First-principles data

With transition-state theory on r2SCAN+rVV10, we obtain for the reaction Sn-O-H* + HfCl4 → Sn-O-HfCl3* + HCl (next cycle's ligand exchange; following O-H* + SnCl4 → O-SnCl3* + HCl and then O-SnCl3* + H2O → O-SnCl2(OH)* + HCl and then O-SnCl2(OH)* + H2O → O-SnCl(OH)2* + HCl and then O-SnCl(OH)2* + H2O → O-Sn(OH)3* + HCl; the grafted Sn is bonded to one O and one OH of the surface) on OH-terminated α-cristobalite SiO2(101), 4.9 single SiOH/nm² (1.63 nm² surface cell) (remark: this method missed its lab check on barriers; a lower path may exist; the products lie above the transition state; the starting surface has a lower form) a log10 of the rate constant of crossing the barrier in s⁻¹ (from the adsorbed state, 100 °C) of -0.6, a log10 of the rate constant of crossing the barrier in s⁻¹ (from the adsorbed state, 200 °C) of 2.4, a log10 of the rate constant of crossing the barrier in s⁻¹ (from the adsorbed state, 300 °C) of 4.3 and a log10 of the rate constant of crossing the barrier in s⁻¹ (from the adsorbed state, 400 °C) of 5.7.